DFT results

crystal	space group	system	functional	remark	lowest phonon resonance frequency (sharp or broad resonance) in the scattering phase shifts [THz]
aluminum nitride (AlN)	-	substitutional zinc impurity at the aluminum site, defect charge of -1	HSE06 (partly with r²SCAN force constants) + T-matrix	not checked against measurements; the defect's scattering is probably a little low; a charged defect's resonance can depend on the cell's size	4.9
bixbyite In$_{2}$O$_{3}$	-	interstitial boron atom, defect charge of +3	PBEsol (partly with r²SCAN force constants) + T-matrix	not checked against measurements; the defect's scattering is probably a little low; a charged defect's resonance can depend on the cell's size	2.6
indium phosphide (InP)	-	substitutional manganese impurity at the indium site, charge state -1, 5 unpaired electrons	PBEsol (partly with r²SCAN force constants) + T-matrix	not checked against measurements; the defect's scattering is probably a little low; a charged defect's resonance can depend on the cell's size; leaves out scattering by the defect's spin or reorientation; the change in the bonds probably reaches beyond the atoms calculated	2.7
zinc-blende GaAs	F-43m	interstitial Cl, charge +1	PBEsol (partly with r²SCAN force constants) + T-matrix	not checked against measurements; the defect's scattering is probably a little low; a charged defect's resonance can depend on the cell's size; from a small supercell, whose images affect the defect strongly; rough, as an atom is too loosely held to be harmonic	1.2
α-Al$_{2}$O$_{3}$	R-3c	substitutional silicon impurity at the aluminum site, defect charge of -1	PBEsol (partly with r²SCAN force constants) + T-matrix	not checked against measurements; the defect's scattering is probably a little low; a charged defect's resonance can depend on the cell's size; rough, as a distortion around the defect is nearly unstable	2.3
beta-SiC	-	interstitial arsenic atom, charge state +1, 2 unpaired electrons	r²SCAN + T-matrix	not checked against measurements; the defect's scattering is probably a little low; a charged defect's resonance can depend on the cell's size; leaves out scattering by the defect's spin or reorientation	4.8
magnesium oxide (MgO)	-	substitutional nitrogen impurity at the oxygen site, defect charge of -1	HSE06 (partly with r²SCAN force constants) + T-matrix	not checked against measurements; the defect's scattering is probably a little low; a charged defect's resonance can depend on the cell's size	9.7
Si	-	substitutional tantalum impurity, charge state -1, 2 unpaired electrons	HSE06 (partly with r²SCAN force constants) + T-matrix	not checked against measurements; leaves out scattering by the defect's spin or reorientation; from a small supercell, whose images affect the defect strongly	2.0
Ge	-	substitutional zirconium impurity, neutral, Zr relaxed off-center	r²SCAN + T-matrix	not checked against measurements	2.2
zinc oxide (ZnO)	-	substitutional platinum impurity at the zinc site, neutral, Pt in an off-centre configuration, 2 unpaired electrons	PBEsol (partly with r²SCAN force constants) + T-matrix	not checked against measurements; leaves out scattering by the defect's spin or reorientation; sensitive to a small gap between the defect's levels	0.97
diamond (C)	-	interstitial nitrogen atom, defect charge of -1	r²SCAN + T-matrix	not checked against measurements	10
rutile SnO$_{2}$	-	substitutional sodium impurity at the tin site, defect charge of -3	HSE06 (partly with r²SCAN force constants) + T-matrix	not checked against measurements; the defect's scattering is probably a little low; a charged defect's resonance can depend on the cell's size; the change in the bonds probably reaches beyond the atoms calculated	3.1